Task: estimate the PBEsol ΔSCF on r2SCAN+rVV10 geometries result for a C atom (in C4H12HfO4; bonded to 3 H and O; C-O 1.45 Å) of reacted Hf(OMe)4 (split into C3H9HfO3 (on O) and CH3O (on Si)) on SiO2 (amorphous, 4.1 surface F per nm²) (adsorption density 0.69 nm⁻²) (remark: not checked against measurements; one small patch, and a learned potential made the glass; the surface is metastable, as it has a lower form; other products may be lower).
Answer: C 1s XPS chemical shift from C bound to 3 H and one O in gas-phase hafnium(IV) methoxide 0.14 eV